ordered CoNiAs<sub>0.5</sub>P<sub>0.5</sub> (Imma) by HSE03 (remark: doubtful: the cell and its end members may not have kept one structure) -> ΔH<sub>mix</sub> relative to CoNiP (P4/nmm) and CoNiAs (P4/nmm) 12.43 meV/atom